crystal & symmetry & case & functional & remark & result \\
\hline
reaction Ni(CH2CHCH)(Cp)* → Ni(Cp)* + CH2CHCH* on Ni(111) & - & - & RPBE//rev-vdW-DF2 & this method puts whole depositions too far uphill & reaction energy with each species adsorbed separately -0.09 eV \\
non-crystalline In–Ga–Zn oxide with [In]:[Ga]:[Zn] = 4:1:1 & - & In atom (bonded to 5 O; to 6 O without the defect; 3.75 Å from the defect) at interstitial H (charge -1; as H on metal; nearest metals In at 1.8 Å, In at 1.9 Å, Zn at 3.1 Å, In at 3.3 Å and Ga at 3.3 Å) & HSE06 on r²SCAN geometries & such values missed their lab check, which had only other elements; a learned potential made the glass; usually not the lowest form at this charge; the sign means little, as η is near 1 & nuclear quadrupole interaction constant C_Q(¹¹⁵In) 205 MHz \\
quartz (silicon dioxide) & No. 154 & complex of substitutional carbon on the silicon site and substitutional nitrogen on the oxygen site (CSi–NO), charge 0, spin 1/2, about C1 symmetry, nucleus: Si with 4 O at 1.61 to 1.64 Å, 3.62 Å from the atom with the most spin & DFT-HSE06 & - & Voronoi spin population of the atom 0.002 electrons; p-projected spin magnetization within the atom's PAW sphere 0.001 electrons; N$_d$↑ − N$_d$↓ in the atom's PAW sphere 0.001 electrons \\
otherwise H-terminated Si(001)-(2×1) & - & reaction GeH4(g) → GeH3* + H* (dissociative adsorption) at neighbouring atoms of two dimers in one row (bare Si and bare Si), surface cell area 2.36 nm² & RPBE//r²SCAN+rVV10 & r2SCAN+rVV10 missed its lab check on barriers; the saddle may be that of another motion & activation energy from the adsorbed state 0.05 eV; transition state energy with respect to the isolated reactants 0.04 eV; reverse barrier 2.22 eV \\
otherwise H-covered 4H-SiC(000-1) & - & reaction SiHCl3(g) → SiHCl2* + Cl* (dissociative adsorption) at two neighbouring top atoms (bare C and bare C), surface cell area 0.98 nm² & r²SCAN+rVV10 & - & Si-C internuclear distance across the new bond in the optimized product structure 1.86 angstrom; Cl-C internuclear distance across the new bond in the optimized product structure 1.83 angstrom \\
a-Ga-Zn-O (cation ratio Ga:Zn = 1:1) & - & Ga atom (bonded to 5 O at 1.86 to 2.06 Å), quenched structure 2, no defects & DFT-r2SCAN & such values missed their lab check; a learned potential made the glass & NQCC C_Q for Ga-71 24.0 MHz; EFG tensor asymmetry 0.09 \\
AbC AcB-stacked antiparallel heterobilayer of PtSe$_2$ on ZrS$_2$ & - & anion positions in capital letters, lowest plane first, strained to remove the lattice mismatch & HSE06 on r²SCAN+rVV10 geometries & not checked against measurements & calculated band gap 1.0 eV \\
ordered Hf$_{0.5}$Zr$_{0.5}$O$_2$ & No. 4 & nitrogen interstitial defect ($\mathrm{N_{i}}$), ordered phase of the alloy & DD-RSH-CAM & a lower state may be missing; this method missed its lab check & ε(−1/−3) − E$_v$ 4.02 eV; E$_c$ − ε(−1/−3) 2.72 eV \\
gas-phase ion-pair formation e⁻ + Ta(iPr)F4 → Ta(iPr)F3⁺ (rearranged) + F⁻ + e⁻ & - & - & PBE0-D3(BJ)//ωB97X-D3(BJ) & not checked against measurements & thermochemical threshold at 0 K 9.35 eV \\
surface reaction cyclo[CH(SiH$_2$)CHCHCHCH](ads) → cyclo[CH(SiH)CHCHCHCH](ads) + H(ads) on MnP-type RhSi(011) (Si termination, b < a < c setting) & - & - & RPBE//rev-vdW-DF2 & not checked against measurements & reaction energy with each species adsorbed separately 0.05 eV \\
MeCHO adsorbed on amorphous Al2O3 with 7.2 OH per nm² & - & associative (non-dissociative) adsorption at 0.90 nm⁻² & rev-vdW-DF2//r²SCAN+rVV10 & not checked against measurements; one small patch, and a learned potential made the glass; the surface is metastable, as it has a lower form; at best metastable, as a reacted form is lower in r2SCAN+rVV10 & adsorption energy, defined as E(adsorbate/surface) − E(surface) − E(free adsorbate) -0.95 eV \\
fragmentation pathway [CH$_2$FCHF$_2$]⁺ → CHF$_2$CH$_2$ + [F]⁺ (gas phase) & - & parent molecule: 1,1,2-trifluoroethane & ωB97M-V//ωB97X-D3(BJ) & not checked against measurements & energy of dissociation at 0 K 10.83 eV \\
hydroxylated monoclinic ZrO2(-111), with 4.5 bridging OH per nm² & - & reaction MoCl5 → MoCl4* + Cl* at a full inhibitor layer of acetic acid (bound by AcOH + OH* → C2H3O2* + H2O; 4.5 per nm²), less one molecule per cell,, 1.33 nm² cell & HSE06-D3(BJ)//r²SCAN+rVV10 & not checked against measurements; a higher saddle may lie on the way; an unconfirmed saddle & TS energy relative to separated reactants -0.51 eV; activation barrier from the adsorbed state 0.69 eV; transition-state energy difference between the inhibited and uninhibited surfaces (inhibited − uninhibited, each at its best site) 2.91 eV \\
H* + TaCl$_2$* → HCl* + TaCl* on Si-terminated TaSi$_2$(10-12) & - & - & optB88-vdW//rev-vdW-DF2 & the same calculation in rev-vdW-DF2 missed its lab check & transition-state energy relative to the separately adsorbed reactants 1.56 eV \\
monoclinic (P21/c) Hf0.5Zr0.5O2 with La on 12.5% of the cation sites and Nb on 12.5% of the cation sites & - & stress-free, one quasi-random Hf12Zr12La4Nb4O64 cell & DFT (LDA) & not checked against measurements & average high-frequency dielectric constant ε$_∞$ 5.40 \\
amorphous In-Ga-Zn oxide (In:Ga:Zn = 10:1:1) & - & O atom (neighbours Ga at 1.90 Å (which has 5 O), Zn at 2.07 Å (5 O), In at 2.20 Å (6 O), In at 2.27 Å (7 O)), defect-free, quenched sample 3, 1 eV broadening, energy scale calibrated to ZnO's measured peak & r²SCAN with a full core hole & such values missed their lab check; a learned potential made the glass & leading-edge position of the O K-edge XAS at σ$_{abs}$ = 0.25 Mb 531.85 eV; O K-edge absorption centroid position in the 528–548 eV window 538.76 eV; 1st peak energy in O K-XANES (of 3 peaks) 533.4 eV; absorption peak position E$_{peak}$ at the O K edge (peak 2 of 3) 535.4 eV; photon energy at the 3rd of 3 O K-edge absorption maxima 540.8 eV \\
an isolated pair of neutral Mn and Ba atoms & - & lowest electronic state found, relative to the separate atoms & scalar-relativistic CCSD(T) & not checked against measurements & pair potential V(r) at r = 0.9 Å 251.9 eV; pair potential V(r) at r = 1 Å 156.0 eV; pair potential V(r) at r = 1.1 Å 99.46 eV; pair potential V(r) at r = 1.2 Å 65.04 eV; pair potential V(r) at r = 1.3 Å 42.24 eV; pair potential V(r) at r = 1.4 Å 27.63 eV \\
a-Ga-Zn-O (cation ratio Ga:Zn = 5:1) & - & Ga atom (bonded to 5 O at 1.87 to 1.97 Å), quenched structure 1, no defects & HSE06 on r²SCAN geometries & such values missed their lab check; a learned potential made the glass & NQCC C_Q for Ga-71 -7.1 MHz \\
a-In-Zn-O (cation ratio In:Zn = 1:3) & - & Zn atom (neighbours O at 1.90, 1.95, 2.03 and 2.14 Å; H at 2.02 Å; nearest metal Zn at 2.83 Å; 2.02 Å from the defect) at interstitial H (charge 0; as H on metal; nearest metals Zn at 1.7 Å, Zn at 2.0 Å, Zn at 2.0 Å, Zn at 2.7 Å and Zn at 3.1 Å) & HSE06 on r²SCAN geometries & a learned potential made the glass; the structure isn't a minimum in HSE06; this form is never the stable one in HSE06 & site-projected s spin magnetisation (PAW sphere) -0.005 electrons; p-projected spin density integrated over the atomic PAW sphere -0.005 electrons; d component of the site-projected spin magnetisation (PAW sphere) 0.015 electrons \\
tetragonal polymorph of ZrO$_2$ (P42/nmc) with 6.25% of its cation sites taken by Y and 6.25% by Ta & - & film constrained in plane to the (001) net of the polar phase, biaxially strained by 0%, own lowest-energy orientation, alloy modeled by one Zr$_{28}$Y$_2$Ta$_2$O$_{64}$ SQS & r²SCAN+rVV10 & - & average Bader charge of Y 2.26 e; average Bader charge of Zr 2.70 e; average Bader charge of Ta 3.01 e; average Bader charge of O -1.34 e \\
dissociation of adsorbed SiCl$_4$ into adsorbed SiCl$_3$ and Cl on the Si-terminated (111) surface of C54-phase TiSi$_2$ with 8.8 preadsorbed Si atoms per nm² & - & 1.36 nm² surface supercell & RPBE//rev-vdW-DF2 & not checked against measurements & reaction energy with each species adsorbed separately -0.47 eV \\
w-GaN:Y with Y at 33.3% of cation sites & - & stress-free, Ga$_{32}$Y$_{16}$N$_{48}$ SQS supercell, one configuration, monodomain & DFT (LDA) & not checked against measurements & elastic stiffness constant C$_{11}$ 238 GPa; elastic stiffness constant C$_{12}$ 132 GPa; elastic stiffness constant C$_{13}$ 123 GPa; elastic stiffness constant C$_{33}$ 214 GPa; elastic stiffness constant C$_{44}$ 61 GPa \\
aqueous Ge-H hydrolysis of the SiGe model cluster Ge(SiH$_3$)$_2$F-H by H2O & - & microsolvated by 3 additional waters, in pure water, associative channel & ωB97M-V/C-PCM//B3LYP-D4 & this method missed its lab check; no saddle was found, so a constrained structure stands in for it & Gibbs free energy of the first transition state (Ge-O bond formation) relative to the separated reactants at 25 °C 28.6 kJ mol⁻¹ \\
non-crystalline In–Ga–Zn oxide with [In]:[Ga]:[Zn] = 1:1:4 & - & O atom (bonded to 1 In and 3 Zn; 3.41 Å from the defect) at an O vacancy (charge 0; the missing O was bonded to 4 Zn; nearest metals Zn at 1.7 Å, Zn at 1.9 Å, Zn at 1.9 Å, Zn at 3.0 Å and In at 3.4 Å) & DFT-r2SCAN & not checked against measurements; a learned potential made the glass; with the core hole its sign may differ & initial-state O 1s core-level shift (CLS) from the mean O binding energy in the defect-free film -0.04 eV; initial-state ΔBE(O 1s) vs. the same atom without the defect -0.18 eV \\